We ran r2SCAN+rVV10 on the (0001) surface plane of TlScMo2O8 (P-3m1, trigonal) and found that its ionization potential is 7.54 eV.

When the (100) surface of pyrite-type NiAs2 (Pa-3) (no spin) is calculated with r2SCAN meta-GGA, the ionization potential is 4.93 eV.

When the (010) surface plane of La2W3O12 (lanthanum(III) tungstate) (C2/c, monoclinic) is calculated with r2SCAN meta-GGA, the ionization potential is 7.73 eV.

We ran r2SCAN meta-GGA on the (0001) surface plane of Ba4Nb2O9 (P-3c1, trigonal) and found that its ionization potential is 1.97 eV.

We ran r2SCAN+rVV10 on the (101) surface plane of BaMnSe2 (Pnma, orthorhombic) and found that its ionization potential is 4.83 eV.

We ran r2SCAN meta-GGA on the (110) surface plane of chalcopyrite zinc silicon arsenide (I-42d, tetragonal) and found that its ionization potential is 5.38 eV.

We ran r2SCAN+U on the (31-1) surface plane of Ca2Ti3O8 (C2/m, monoclinic) and found that its ionization potential is 6.87 eV.

We ran r2SCAN meta-GGA on the (100) surface plane of Cu2MnSiS4 (I-4, tetragonal) and found that its ionization potential is 5.95 eV.

When the (111) surface plane of Ca3MoO6 (P21/c, monoclinic) is calculated with r2SCAN meta-GGA, the ionization potential is 5.68 eV.

We ran r2SCAN meta-GGA on the (110) surface plane of MgGeAs2 (magnesium germanium arsenide) (I-42d, tetragonal) and found that its ionization potential is 5.43 eV.

When the (100) surface plane of Ag2SiTe2Se (Cmc21, orthorhombic) is calculated with r2SCAN meta-GGA, the ionization potential is 5.23 eV.

When the (101) surface of Bi2O3 (P-421c) is calculated with r2SCAN meta-GGA, the ionization potential is 5.00 eV.

When the (101) surface plane of alpha-potassium nitrate (Pnma, orthorhombic) is calculated with r2SCAN meta-GGA, the ionization potential is 6.11 eV.

When the (201) surface of Sr2HfS4 (Pbam) is calculated with r2SCAN meta-GGA, the ionization potential is 4.85 eV.

When the (010) surface plane of Rb2PtAs2 (Cmcm, orthorhombic) is calculated with r2SCAN+rVV10, the ionization potential is 1.44 eV.

We ran r2SCAN+rVV10 on the (130) surface of BaSrMgP2 (Cmc21) and found that its ionization potential is 3.37 eV.

We ran r2SCAN meta-GGA on the (111) surface of La3ScO6 (Ia-3) and found that its ionization potential is 4.82 eV.

We ran r2SCAN+rVV10 on the (0001) surface of YInSe2 (R-3m) and found that its ionization potential is 4.47 eV.

We ran r2SCAN meta-GGA on the (10-10) surface of Ca2Nb2O7 (P-31m) and found that its ionization potential is 5.83 eV.

We ran r2SCAN meta-GGA on the (001) surface plane of Tl2Cu2ZrTe4 (C2/m, monoclinic) and found that its ionization potential is 3.52 eV.

We ran r2SCAN meta-GGA on the (010) surface of Cu2ZnSiSe2S2 (Pc) and found that its ionization potential is 5.18 eV.

We ran r2SCAN meta-GGA on the (0001) surface of CaMg2N2 (P-3m1) and found that its ionization potential is 3.23 eV.

We ran r2SCAN+rVV10 on the (110) surface plane of Ge2AsTe6 (C2/c, monoclinic) and found that its ionization potential is 5.09 eV.

We ran r2SCAN+rVV10 on the (110) surface of Zn4B6O13 (I-43m) and found that its ionization potential is 6.18 eV.

When the (311) surface of Sr2AlNbO6 (Fm-3m) is calculated with r2SCAN meta-GGA, the ionization potential is 5.16 eV.

We ran r2SCAN meta-GGA on the (010) surface plane of wurtz-stannite Ag2HgGeS4 (Pmn21, orthorhombic) and found that its ionization potential is 5.61 eV.

When the (100) surface plane of SrSc2F8 (C2/m, monoclinic) is calculated with r2SCAN meta-GGA, the ionization potential is 9.23 eV.

When the (001) surface plane of Ag2CdSnTe4 (I-42m, tetragonal) is calculated with r2SCAN+rVV10, the ionization potential is 5.20 eV.

When the (100) surface of BaTe3 (P-421m) is calculated with r2SCAN+rVV10, the ionization potential is 5.29 eV.

We ran r2SCAN+D4 on the (0001) surface of 2H-WSe2 (P63/mmc) and found that its ionization potential is 5.20 eV. As measured, it has an ionisation energy of 5.3 eV ((0001) face, photoemission).

We ran r2SCAN meta-GGA on the (001) surface plane of K2Ta3Cl9 (C2/m, monoclinic) and found that its ionization potential is 4.53 eV.

When the (10-1) surface plane of Ba2Cu2ThS5 (C2/m, monoclinic) is calculated with r2SCAN+rVV10, the ionization potential is 4.97 eV.